First-principles data

crystal, symmetry, system, functional, remark, "equilibrium activation energy of diffusion by W vacancies, from its most stable site (W-rich) [eV]", "equilibrium activation energy of diffusion by W vacancies, from its most stable site (C-rich) [eV]"
W₂C (ditungsten carbide), P3̄1m, "Na impurity, element-rich limits at μ_i = μ_i(pure element) or where a vacancy formation energy reaches zero, other compounds neglected", DFT (r2SCAN), this method missed its lab check, 4.58, 4.54